We ran PBEsol on the band of the Si-H stretch of SiH bonded to three Si (one mode per cell) at the reacting site after the step GeH4(g) → GeH3* + H* (at the two atoms of one dimer (bare Si and bare Si)) on bare silicon (001) surface with a 2×1 reconstruction (computational cell 2.4 nm² in area) (remark: the product may have lower forms) and found that its harmonic wavenumber is 2088 cm-1. We ran PBEsol on the band of the Si-O stretch of O bonded to Hf and Si (mixed with the skeletal bend at Si bonded to three C and O; bend of OH bonded to two Hf; one mode per cell) at the reacting site after the step O-H* + SiMe3Cl → O-SiMe3* + HCl on hydroxylated monoclinic HfO2(-111), with 2.3 terminal OH and 2.3 bridging OH per nm² (1.3 nm² cell) (remark: such values missed their lab check in r2SCAN+rVV10; the product may have lower forms) and found that its harmonic wavenumber is 925 cm-1. When gaseous BiI2 (name: bismuth diiodide) is calculated with ωB97X-D3(BJ), the harmonic wavenumber (mode 1 of 3 in ascending order) is 58 cm-1, the harmonic wavenumber (mode 2 of 3 in ascending order) is 195 cm-1 and the harmonic wavenumber (mode 3 of 3 in ascending order) is 200 cm-1. When the silicon–nitrogen complex (Si_In–N_O) in cubic In₂O₃ (charge +3, C1 symmetry, local vibrational mode: the 3rd highest of 6) is calculated with r²SCAN (remark: its lab check passed, but had no case like this), the harmonic wavenumber is 743 cm-1, the harmonic wavenumber (³⁰Si in place of ²⁸Si at the defect's Si) is 732 cm-1 and the harmonic wavenumber (¹⁸O in place of ¹⁶O at an O 1.73 Å from the defect's Si) is 732 cm-1. When the band of the O-H stretch of weakly hydrogen-bonded OH bonded to Si (one mode per cell) at the reacting site before the step O-H* + HfCl4 → O-HfCl3* + HCl on amorphous SiO2 with 4.1 OH per nm² (1.5 nm² cell) is calculated with PBEsol (remark: such values missed their lab check in r2SCAN+rVV10; one small patch, and a learned potential made the glass), the harmonic wavenumber is 3588 cm-1. When the nitrogen–hafnium complex (Nᵢ–Hf_Al) in w-AlN (charge -2, Cs symmetry, local vibrational mode: the highest of 3) is calculated with r²SCAN, the harmonic wavenumber is 1085 cm-1, the harmonic wavenumber (72-site cell, one k-point) is 1074 cm-1, the harmonic wavenumber (¹⁵N in place of ¹⁴N at the defect's N) is 1081 cm-1 and the harmonic wavenumber (¹⁵N in place of ¹⁴N at an N 2.28 Å from the defect's N) is 1058 cm-1. When the band of the rock of NH2 bonded to Si (3 modes per cell) at the reacting site after the step N-H* + Hf(MeCp)2Me(OMe) → N-Hf(MeCp)2(OMe)* + CH4 on β-Si₃N₄(0001) with NH₂ and NH coverages of 6.0 and 6.0 nm⁻² (computational cell 1.5 nm² in area) is calculated with rev-vdW-DF2 (remark: such values missed their lab check in r2SCAN+rVV10; the product may have lower forms), the harmonic wavenumber (intensity-weighted mean) is 882 cm-1. When gaseous ScOBr (name: bromooxoscandium) is calculated with ωB97X-D3(BJ), the harmonic wavenumber (mode 1 of 3 in ascending order) is 114 cm-1, the harmonic wavenumber (mode 2 of 3 in ascending order) is 309 cm-1 and the harmonic wavenumber (mode 3 of 3 in ascending order) is 1022 cm-1. When an interstitial hydrogen atom in anatase TiO₂ (charge +1, Cs symmetry, local vibrational mode: the 2nd highest of 2, a bend or wag of H across its bond to O) is calculated with RPBE at r²SCAN's lattice (remark: may lie within the host's longitudinal optical band), the harmonic wavenumber is 910 cm-1. When Sc on Hf's site next to interstitial H in HfZrO4 (space group Pc) (polar orthorhombic phase, Hf and Zr in alternate (001) planes, charge +1, C1 symmetry, local vibrational mode: the 3rd highest of 3, a bend or wag of H across its bond to O) is calculated with HSE06 at r²SCAN's lattice (remark: may lie within the host's longitudinal optical band), the harmonic wavenumber is 834 cm-1. When the hydrogen–fluorine complex (Hᵢ–Fᵢ) in wurtzite GaN (charge 0, Cs symmetry, local vibrational mode: the highest of 8, mainly a stretch of N-H) is calculated with r²SCAN, the harmonic wavenumber is 3555 cm-1, the harmonic wavenumber (D in place of the defect's H) is 2590 cm-1 and the harmonic wavenumber (¹⁵N in place of ¹⁴N at an N 1.01 Å from the defect's H) is 3548 cm-1. We ran RPBE at r²SCAN's lattice on the magnesium–chlorine complex (Mg_Si–Cl_C) in 4H-SiC (4H polytype, charge -1, C1 symmetry, local vibrational mode: the only one, mostly of atoms other than the defect's Mg) (remark: may lie within the host's longitudinal optical band) and found that its harmonic wavenumber is 955 cm-1. We ran r²SCAN+rVV10 on the band of the O-H stretch of OH bonded to three Al (7 modes per cell) on chlorinated α-Al2O3(0001), with 5.1 terminal Cl and 5.1 bridging OH per nm² (computational cell 1.4 nm² in area) (remark: such values missed their lab check in r2SCAN+rVV10) and found that its harmonic wavenumber (intensity-weighted mean) is 3600 cm-1, its anharmonic wavenumber (Morse estimate) is 3403 cm-1 and its harmonic wavenumber with D in place of H is 2620 cm-1. When the phosphorus–nitrogen complex (P_Ge–N_Ge) in diamond-cubic Ge (at the measured lattice, charge 0, C3v symmetry, local vibrational mode: the highest of 3, 2-fold degenerate) is calculated with HSE06, the harmonic wavenumber (64-site cell, one k-point) is 610 cm-1. When the band of the O-H stretch of hydrogen-bonded OH bonded to two Ga (the highest in wavenumber of 4 such; 2 modes per cell) on Ga₂O₃(010) (β phase, hydroxylated, terminal OH 5.8/nm², bridging OH 5.8/nm²) (computational cell 1.4 nm² in area) is calculated with rev-vdW-DF2 (remark: such values missed their lab check in r2SCAN+rVV10), the harmonic wavenumber (intensity-weighted mean) is 3350 cm-1. When the hydrogen–vacancy complex (Hᵢ–V_In) in monoclinic ZnGaInO₄ (space group P2/m) (Ga and Zn ordered in rows, charge -2, Cs symmetry, local vibrational mode: the 3rd highest of 3, a bend or wag of H across its bond to O) is calculated with HSE06 at r²SCAN's lattice, the harmonic wavenumber is 843 cm-1. We ran r²SCAN on the hydrogen–vacancy complex (Hᵢ–V_Mg) in periclase (MgO) (charge -1, C4v symmetry, local vibrational mode: the highest of 2, mainly a stretch of O-H) and found that its harmonic wavenumber is 3470 cm-1, its harmonic wavenumber (D in place of the defect's H) is 2525 cm-1 and its harmonic wavenumber (¹⁸O in place of ¹⁶O at an O 0.98 Å from the defect's H) is 3459 cm-1. When gaseous IrCl2⁺ (quintet, cation of: iridium dichloride) is calculated with ωB97X-D3(BJ), the harmonic wavenumber (mode 1 of 4 in ascending order) is 26 cm-1, the harmonic wavenumber (mode 2 of 4 in ascending order) is 27 cm-1, the harmonic wavenumber (mode 3 of 4 in ascending order) is 457 cm-1 and the harmonic wavenumber (mode 4 of 4 in ascending order) is 486 cm-1. When gaseous InCl(OH)⁺ (singlet, cation of: chloro(hydroxo)indium) is calculated with ωB97X-D3(BJ), the harmonic wavenumber (mode 1 of 6 in ascending order) is 123 cm-1, the harmonic wavenumber (mode 2 of 6 in ascending order) is 141 cm-1, the harmonic wavenumber (mode 3 of 6 in ascending order) is 450 cm-1, the harmonic wavenumber (mode 4 of 6 in ascending order) is 719 cm-1, the harmonic wavenumber (mode 5 of 6 in ascending order) is 874 cm-1 and the harmonic wavenumber (mode 6 of 6 in ascending order) is 3819 cm-1. When the hydrogen–fluorine complex (Hᵢ–F_O) in hafnon (HfSiO₄) (charge 0, C1 symmetry, local vibrational mode: the 2nd highest of 4, a bend or wag of H across its bond to Si) is calculated with HSE06 at r²SCAN's lattice, the harmonic wavenumber (96-site cell, one k-point) is 1386 cm-1. When the band of the Ru-O stretch of O bonded to Mo and Ru (the lower in wavenumber of 2 such; one mode per cell) at the reacting site after the step MoO2Cl2 → MoO2Cl* + Cl* on adsorbate-free Ru(0001) (computational cell 1.0 nm² in area) is calculated with PBEsol (remark: such values missed their lab check in r2SCAN+rVV10; the product may have lower forms), the harmonic wavenumber is 400 cm-1. We ran ωB97X-D3(BJ) on gaseous NiI2⁻ (doublet, anion of: nickel diiodide) and found that its harmonic wavenumber (mode 1 of 4 in ascending order) is 72 cm-1, its harmonic wavenumber (mode 2 of 4 in ascending order) is 77 cm-1, its harmonic wavenumber (mode 3 of 4 in ascending order) is 139 cm-1 and its harmonic wavenumber (mode 4 of 4 in ascending order) is 301 cm-1. When gaseous SnF2Br (name: bromodifluorotin) is calculated with ωB97X-D3(BJ), the harmonic wavenumber (mode 1 of 6 in ascending order) is 103 cm-1, the harmonic wavenumber (mode 2 of 6 in ascending order) is 135 cm-1, the harmonic wavenumber (mode 3 of 6 in ascending order) is 175 cm-1, the harmonic wavenumber (mode 4 of 6 in ascending order) is 269 cm-1, the harmonic wavenumber (mode 5 of 6 in ascending order) is 623 cm-1 and the harmonic wavenumber (mode 6 of 6 in ascending order) is 625 cm-1. When an interstitial fluorine atom in zinc-blende Si₀.₅Ge₀.₅ (an ordered alloy, charge -1, C3v symmetry, local vibrational mode: the highest of 3, mainly a stretch of Si-F, in a phonon gap) is calculated with PBEsol at r²SCAN's lattice (remark: its lab check passed, but had no case like this; the cell may be too small; may depend on the cell's size and k-points), the harmonic wavenumber is 292 cm-1.